Crystal, Space group, Case, Functional, Remark, Result
o-HfO2, "Pca21, orthorhombic", "Mg substitutional on Hf adjacent to a Ta substitutional on Hf, charge -2, spin 1/2, about C1 symmetry, nucleus: O with 3 Hf at 2.11 to 2.20 Å and 1 Ta at 2.24 Å, 2.24 Å from the atom with the most spin", PBEsol on HSE06 geometries, the electron may be partly the host's own, isotropic ¹⁷O hyperfine coupling a 0.48 MHz; axial ¹⁷O hyperfine coupling b (A∥ = a + 2b) -4.07 MHz; quadrupole coupling eQVzz/h of ¹⁷O -0.75 MHz; net spin on the atom (in its Voronoi cell) 0.046 electrons
ZrHfO4, "Pc, monoclinic", "La substitutional on Hf adjacent to the H interstitial, polar orthorhombic phase, Hf and Zr in alternate (001) planes, charge +1, spin 1/2, about C1 symmetry, nucleus: O with 2 Hf at 2.04 to 2.14 Å and 1 Zr at 2.15 Å, 4.55 Å from the atom with the most spin", r²SCAN on HSE06 geometries, "a lower, rearranged state exists; in a test radical the isotropic part was over 25% off the all-electron value", isotropic ¹⁷O hyperfine coupling a -4.88 MHz; axial ¹⁷O hyperfine coupling b (A∥ = a + 2b) -5.03 MHz